Simulation summary

TaMoS2Se2 (P-6m2), As substituting for S, 1 in 8 by LDA (remark: doubtful: it includes the strain energy of another functional's geometry) -> substitutional energy 2.4 eV
In3Al3SbP2As3 (P31m, no. 157), gallium-for-aluminum substitution, 1 in 9 by PET-OMat-S (machine-learned potential) -> substitutional energy 0.3 eV
Ge6SiC (P3m1, no. 156), gallium-for-silicon substitution, 1 in 4 by PBE -> substitutional energy 0.3 eV
In2GaSb3 (Cm, no. 8), tin-for-gallium substitution, 1 in 5 by PBEsol (remark: doubtful) -> substitutional energy 0.4 eV
GaAl3N4 (P3m1, no. 156), boron-for-gallium substitution, 1 in 4 by revPBE (remark: doubtful: it includes the strain energy of another functional's geometry) -> substitutional energy 0.0 eV
AgAlTe2 (Pm, no. 6), nickel-for-silver substitution (site 2 of 4), 1 in 8 by r²SCAN (remark: doubtful: it includes the strain energy of another functional's geometry) -> substitutional energy -0.5 eV
BN (P-6m2, no. 187), oxygen-for-nitrogen substitution (site 2 of 2), 1 in 18 by rev-vdW-DF2 -> substitutional energy 1.4 eV
TaWS2Se2 (P3m1, no. 156), phosphorus-for-sulfur substitution (next to 3 W), 1 in 8 by PBE+D3(BJ) -> substitutional energy 1.7 eV
TaWS4 (P-6m2), Nb substituting for Ta, 1 in 4 by PET-OMat-S (machine-learned potential) (remark: doubtful: it includes the strain energy of another functional's geometry) -> substitutional energy 0.1 eV
tetragonal perovskite KNbO3, strontium-for-potassium substitution, 1 in 8 by PBE (remark: doubtful: it includes the strain energy of another functional's geometry) -> substitutional energy -2.2 eV
Zr2SSe2Te (P3m1, no. 156), bismuth-for-tellurium substitution (site 2 of 2), 1 in 8 by PBE+D3(BJ) -> substitutional energy 0.9 eV
PbGe7 (Pmm2), Sb substituting for Ge (site 4 of 5), 1 in 28 by LDA (remark: doubtful: it includes the strain energy of another functional's geometry) -> substitutional energy 0.6 eV
BAlP2 (P3m1), Mg substituting for Al, 1 in 9 by PBE -> substitutional energy 1.0 eV
rhombohedral Sb, substitutional silicon, 1 in 32 by r²SCAN -> substitutional energy 0.7 eV
InGa3TeSe3 (P3m1, no. 156), antimony-for-selenium substitution (site 2 of 3), 1 in 12 by vdW-DF-cx (remark: doubtful: it includes the strain energy of another functional's geometry) -> substitutional energy 2.1 eV
Ga6P3Sb2As (P1, no. 1), indium-for-gallium substitution (site 1 of 3), 1 in 18 by r²SCAN -> substitutional energy 0.3 eV